DFT results

optB88-vdW//r²SCAN+rVV10 predicts that bis(acetylacetonato)dicarbonylruthenium adsorbed on a full inhibitor layer of acetic acid (bound by AcOH + OH* → C2H3O2* + H2O; 3.4 per nm²) on a-SiO2 with a surface OH coverage of 4.1 per nm² (1.45 nm² cell) (remark: not checked against measurements; crowded by its periodic images; one patch of a glass that a learned potential made; the slab has a lower form) has a molecular adsorption energy (negative if bound) of -1.41 eV.
rev-vdW-DF2//r²SCAN+rVV10 gives Mo(CO)6 adsorbed on a full inhibitor layer of acetic acid (bound by AcOH + OH* → C2H3O2* + H2O; 5.4 per nm²) on amorphous Al2O3 with 7.2 OH per nm² (1.11 nm² cell) (remark: not checked against measurements; one patch of a glass that a learned potential made; the reference layer relaxed to a lower form; the slab has a lower form) a molecular adsorption energy (negative if bound) of -0.40 eV.
HSE06-D3(BJ)//r²SCAN+rVV10 predicts that bis(ethylbenzene)molybdenum adsorbed on a-Ta2O5 with a surface OH coverage of 4.7 per nm² (1.27 nm² cell) (remark: not checked against measurements; crowded by its periodic images; one patch of a glass that a learned potential made; the slab has a lower form) has a molecular adsorption energy (negative if bound) of -1.64 eV.
optB88-vdW//r²SCAN+rVV10 gives tricarbonyl(trimethylenemethane)ruthenium adsorbed on a full inhibitor layer of pivalic acid (bound by tBuCOOH → C5H9O2* + ½ H2; 3.9 per nm²) on bare (100) face of TiN (1.78 nm² cell) (remark: not checked against measurements; its electronic state is in doubt; the reference layer relaxed to a lower form) a molecular adsorption energy (negative if bound) of -0.49 eV.
HSE06-D3(BJ)//r²SCAN+rVV10 predicts that C6H6 adsorbed on amorphous Si3N4, surface groups: 4.3 NH2/nm² + 4.3 NH/nm² (1.16 nm² cell) (remark: not checked against measurements; one patch of a glass that a learned potential made; the slab has a lower form) has a molecular adsorption energy (negative if bound) of -0.63 eV.
ωB97M-V//r²SCAN+rVV10 gives tricarbonyl(cycloheptatriene)molybdenum adsorbed on 2×1-reconstructed Si(100) with both atoms of each dimer terminated by one H apiece (1.18 nm² cell) (remark: not checked against measurements) a molecular adsorption energy (negative if bound) of -0.66 eV.
r²SCAN+rVV10 gives MoO2Cl2 adsorbed on a full inhibitor layer of 3-hexyne (bound by hexyne → C6H9* + ½ H2; 3.3 per nm²), less one molecule per cell, on clean Mo(110) (1.54 nm² cell) (remark: not checked against measurements) a molecular adsorption energy (negative if bound) of -4.70 eV.
rev-vdW-DF2//r²SCAN+rVV10 gives tetraisopropoxohafnium adsorbed on a full inhibitor layer of (dimethylamino)trimethylsilane (bound by SiMe3(NMe2) → SiC5H14N* + ½ H2; 2.0 per nm²), less one molecule per cell, on clean W(110) (1.48 nm² cell) (remark: not checked against measurements) a molecular adsorption energy (negative if bound) of -1.06 eV.
RPBE//r²SCAN+rVV10 gives H2O adsorbed on a full inhibitor layer of butanethiol (bound by BuSH → C4H9S* + ½ H2; 5.7 per nm²) on clean Ru(0001) (1.57 nm² cell) (remark: r2SCAN+rVV10 missed its lab check on layers' densities and losses) a molecular adsorption energy (negative if bound) of 0.88 eV.
rev-vdW-DF2//r²SCAN+rVV10 gives tricarbonyl(2,3-dimethylbutadiene)ruthenium adsorbed on a full inhibitor layer of pyridine (bound by pyridine → C5H4N* + ½ H2; 4.7 per nm²), less one molecule per cell, on clean Cu(111) (1.48 nm² cell) (remark: not checked against measurements) a molecular adsorption energy (negative if bound) of -0.77 eV.
HSE06-D3(BJ)//r²SCAN+rVV10 predicts that bis(ethylcyclopentadienyl)ruthenium adsorbed on a full inhibitor layer of ethanol (bound by EtOH + OH* → C2H5O* + H2O; 5.6 per nm²), less one molecule per cell, on OH-covered Cu2O(100) (5.6 bridging OH per nm²), a model for native Cu oxide (1.43 nm² cell) (remark: not checked against measurements) has a molecular adsorption energy (negative if bound) of -0.78 eV.
HSE06-D3(BJ)//r²SCAN+rVV10 predicts that (cyclopentadienyl)tris(dimethylamido)hafnium adsorbed on a full inhibitor layer of HCOOH (bound by HCOOH + OH* → CHO2* + H2O; 6.7 per nm²), less one molecule per cell, on amorphous HfO2 with 6.7 OH per nm² (1.19 nm² cell) (remark: not checked against measurements; one patch of a glass that a learned potential made) has a molecular adsorption energy (negative if bound) of -1.10 eV.